Computed values

At the r²SCAN+SOC level, tetragonal Pt1 Rh2 Ru1(100) (I-4m2, no. 119) (5.7 Å film) shows a N(E) within ~0.2 eV of E_F of 1.416 states/eV per atom.
At the PBEsol level, trigonal As1 Au1 La1(11-20) (P3m1, no. 156) (4.4 Å film) (remark: doubtful) shows a N(E) within ~0.2 eV of E_F of 0.670 states/eV per atom.
According to BEEF-vdW, tetragonal Ca1 Co2 P2(100) (P4/nmm, no. 129) (15.4 Å film) has a N(E) within ~0.2 eV of E_F of 0.629 states/eV per atom.
At the PBEsol level, tetragonal Co3 Ti2 Y1(110) (P4/mmm, no. 123) (8.4 Å film) shows a N(E) within ~0.2 eV of E_F of 0.891 states/eV per atom.
At the r²SCAN+SOC level, tetragonal Ir1 Ta1(110) (P4/mmm, no. 123) (10.1 Å film) shows a N(E) within ~0.2 eV of E_F of 1.038 states/eV per atom.
At the LDA level, hexagonal Li1 Pb1 Yb1(11-20) (P-6m2, no. 187) (9.7 Å film) (remark: doubtful) shows a N(E) within ~0.2 eV of E_F of 0.534 states/eV per atom.
At the PBEsol+D3 level, the (101) surface of Ga2SnBi2 (I4/mmm) (7.5 Å film) (remark: doubtful) shows a N(E) within ~0.2 eV of E_F of 0.457 states/eV per atom.
At the vdW-DF level, a sheet of Ta2NbMo2S10 (Cm) (1 layer) shows a N(E) within ~0.2 eV of E_F of 0.440 states/eV per atom.
According to GAM, hexagonal Ni1 Se1(0001) (P6_3/m, no. 176) (5.6 Å film) has a N(E) within ~0.2 eV of E_F of 1.147 states/eV per atom.
At the LDA level, cubic Co1 Ge1 Sn1(110) (F-43m, no. 216) (10.4 Å film) (remark: doubtful: the k-mesh, or the interpolation on it, may be too coarse) shows a N(E) within ~0.2 eV of E_F of 0.725 states/eV per atom.
At the PBEsol level, the (010) surface of MoPd5 (Cmmm) (17.4 Å film) shows a N(E) within ~0.2 eV of E_F of 0.945 states/eV per atom.
According to HSE06, the (10-10) surface of PtNi2Al3 (P-3m1) (10.8 Å film) has a N(E) within ~0.2 eV of E_F of 0.365 states/eV per atom.
At the HISS level, tetragonal Ru1 Zn1 Zr2(110) (P4/mmm, no. 123) (4.6 Å film) shows a N(E) within ~0.2 eV of E_F of 0.907 states/eV per atom.
According to mBEEF, tetragonal Ag1 Hf1 Zn1 (I4mm, no. 107) has a N(E) within ~0.2 eV of E_F of 0.752 states/eV per atom and an average electron speed at the Fermi level of 4.740 10⁵ m/s.
According to r2SCAN, cubic Mn2 Si1 W1(110) (Fm-3m, no. 225) (4.1 Å film) has a N(E) within ~0.2 eV of E_F of 0.426 states/eV per atom, a spin polarization near E_F of -46.58 % and a maximum local spin moment of 2.509 μB.
According to r²SCAN+rVV10, hexagonal In5 Sr1(10-10) (P6/mmm, no. 191) (4.5 Å film) (remark: doubtful) has a N(E) within ~0.2 eV of E_F of 0.533 states/eV per atom.
At the optB88-vdW level, hexagonal In3 Pd2 Sc3 (P-62m, no. 189) shows a N(E) within ~0.2 eV of E_F of 0.628 states/eV per atom.
At the PBEsol level, AuCuSn3 (P-1) shows a N(E) within ~0.2 eV of E_F of 0.418 states/eV per atom.
At the LDA level, a (110) thin film of Ga1 V2 (about 11 Å thick, with Sn for the outermost Ga) shows a N(E) within ~0.2 eV of E_F of 1.172 states/eV per atom, a spin polarization near E_F of -11.24 % and a maximum local spin moment of 0.328 μB.
According to PBEsol, hexagonal Al1 Si1 Y1 (P-62m, no. 189) has a N(E) within ~0.2 eV of E_F of 0.322 states/eV per atom.
According to LDA, rhombohedral Pt1 Ru1(11-20) (R-3m, no. 166) (8.1 Å film) has a N(E) within ~0.2 eV of E_F of 1.607 states/eV per atom.
According to PBEsol, tetragonal Ag1 Co5 Ti4(101) (P4/mmm, no. 123) (11.7 Å film) has a N(E) within ~0.2 eV of E_F of 0.836 states/eV per atom, a spin polarization near E_F of -1.99 % and a maximum local spin moment of 0.822 μB.
According to HSE06, monoclinic Au1 V1(010) (P2_1/m, no. 11) (4.1 Å film) has a N(E) within ~0.2 eV of E_F of 0.394 states/eV per atom.
At the HSEsol level, tetragonal Cu4 Ni4 Pd1 (I4/mmm, no. 139) shows a N(E) within ~0.2 eV of E_F of 0.344 states/eV per atom, a spin polarization near E_F of -32.61 % and a maximum local spin moment of 0.742 μB.
According to TASK, the (110) surface of Pt3AgGa2 (P4/mmm) (8.1 Å film) has a N(E) within ~0.2 eV of E_F of 0.318 states/eV per atom.
At the PBEsol level, hexagonal C2 Ge1 Sn1 Ti4 (P-6m2, no. 187) shows a N(E) within ~0.2 eV of E_F of 0.415 states/eV per atom, a Voigt–Reuss–Hill shear modulus of 111.8 GPa, a Young's modulus (Voigt–Reuss–Hill average) of 271.6 GPa, an elastic stiffness constant C11 of 301.2 GPa, an elastic stiffness constant C12 of 81.50 GPa and an elastic stiffness constant C13 of 90.29 GPa.
According to SG4, monoclinic Au1 Pd3 Zn1(001) (C2/c, no. 15) (9.0 Å film) has a N(E) within ~0.2 eV of E_F of 0.575 states/eV per atom.
According to LDA, a 2D sheet of tetragonal Nb2 Se1 (P4/nmm, no. 129) (2 layers) has a N(E) within ~0.2 eV of E_F of 0.673 states/eV per atom.
At the HSE06 level, monoclinic P6 Sc5 Y1(010) (C2/m, no. 12) (16.9 Å film) shows a N(E) within ~0.2 eV of E_F of 0.124 states/eV per atom.
At the r2SCAN level, a (001) thin film of Ag2 Ba3 Sn2 (about 8 Å thick (on the ordered crystal's own axes), with Pb for the outermost Sn) shows a N(E) within ~0.2 eV of E_F of 0.909 states/eV per atom.
At the mBEEF level, orthorhombic Al3 Pt1(100) (Pnma, no. 62) (10.2 Å film) shows a N(E) within ~0.2 eV of E_F of 0.353 states/eV per atom.
At the PBEsol level, the (101) surface of NbPd (P4/mmm) (6.9 Å film) (remark: doubtful) shows a N(E) within ~0.2 eV of E_F of 1.060 states/eV per atom.